[N12] CsLiFeS2 [Cmme, #67], Br_S center, 1 of 12 replaced (remark: doubtful: it includes the strain energy of another functional's geometry): substitution energy = 0.50 eV
[HSE] Mg5HfAu6 [P-1], neutral Hf-on-Mg antisite (site 1 of 3), 24-atom cell: DOS near E_F (about ±0.4 eV) = 0.342 states/eV per atom
[r2SCAN+D4+SOC] BaPo [Fm-3m, #225], (110) surface, film thickness 7.5 Å (remark: doubtful: it includes the strain energy of another functional's geometry): surface energy = 0.60 J m⁻²
[GGA-PBEsol] Zr4MoGa3 [I4/mcm, #140]: calculated electronic band gap = 0.00 eV
[r2SCAN+SOC] TiTa2W5 [I4/mmm, #139], neutral W_Ti center, supercell of 32 atoms: DOS near E_F (about ±0.4 eV) = 0.711 states/eV per atom
[GGA-PBEsol] MnFePd3Ni3 [P4mm], Cu substituting for Mn, 1 in 4: a-axis lattice constant = 3.717 Å, c lattice constant = 7.207 Å, average distance from the impurity site to the 12 nearest atoms = 2.648 Å, per-atom volume change ΔV/V_0 = -0.445 %
[r2SCAN+rVV10] MoSeTe [P-3m1, #164]: a-axis lattice constant = 3.418 Å, c lattice constant = 27.32 Å
[r²SCAN] Ca2Ag [I4/mmm, #139]: volume per atom = 30.8 A^3/atom
[OFR2] Nb2MoAl3N6 [P3m1, #156], neutral H_i center, 48-atom supercell, elemental reference states (remark: doubtful: it includes the strain energy of another functional's geometry): ΔE_f = -0.73 eV
[LDA] BaCaMgMoO6 [F-43m, #216]: orientationally averaged effective hole mass (harmonic average) = 1.322 m_0
[PET-MAD-S 1.6 (machine-learned potential)] WPd12 [Im-3, #204]: lowest Γ-point phonon frequency excluding acoustic modes (imaginary reported as negative) = 89.75 cm⁻¹
[HSE] LaPdAgSn2 [P4/nmm, #129], (100) surface, film thickness 6.8 Å: DOS near E_F (about ±0.2 eV) = 0.564 states/eV per atom
[r²SCAN] Y2RuCo [P4/mmm, #123] (remark: doubtful: the cells may be in different spin or electronic states, so their differences needn't come from the stated change): DOS near E_F (about ±0.4 eV) = 0.615 states/eV per atom
[rVV10] Ta2W2Se7Te [Pm], Fe substituting for Ta (next to 5 Se and 1 Te), 1 in 4: substitution energy = 1.70 eV
[r²SCAN] NbW2Mo8 [C2/m], (100) surface, 16.8 Å film: electron work function = 3.96 eV
[r2SCAN+rVV10] ZnN2H4Te [P2_1, #4], neutral Va_H center (site 4 of 4), supercell of 32 atoms: net spin magnetisation per cell = 1 Bohr magnetons
[rigid-ion Morse (force field)] Al4Zr3O12 [R-3, #148]: stiffness matrix element C44 = 138.2 GPa, ω_max(Γ) of the simulation cell = 899.0 cm⁻¹, Poisson's ratio (Voigt–Reuss–Hill average) = 0.296, longitudinal sound speed in the polycrystalline material = 9.338 km s⁻¹, isotropic aggregate V_S = 5.029 km s⁻¹, θ_D from elastic constants = 765.0 K
[r2SCAN+D3(BJ)-ATM] cubic BaSnO3, Cu_Sn center, 1 of 7 replaced: substitution energy = 6.12 eV
[LDA (VWN)] LaIrAl3 [I4mm], (100) surface, 8.6 Å film (remark: doubtful): DOS near E_F (about ±0.2 eV) = 0.642 states/eV per atom
[MACE-MPA-0 (machine-learned potential)] NbW3 [Immm]: volume per atom = 16.5 A^3/atom
[r²SCAN] Cd2Hg2SSe3 [R3m, #160], Te_Se center (next to 3 Cd and 1 Hg), 1 of 12 replaced: a-axis lattice constant = 4.333 Å, c lattice constant = 42.45 Å, average distance from the impurity site to the 4 nearest atoms = 2.785 Å, per-atom volume change ΔV/V_0 = 1.284 %
[EAM (force field)] CoPtCu2 [I4/mmm, #139], (100) surface, film thickness 7.3 Å: surface energy = 2.23 J m⁻²
[HSE] Ni3CuAl2 [Cmmm, #65]: DOS near E_F (about ±0.4 eV) = 0.299 states/eV per atom
[LDA] Zr3Mo3N4 [R32, #155], Hf_Zr center, 1 of 12 replaced: DOS near E_F (about ±0.4 eV) = 0.516 states/eV per atom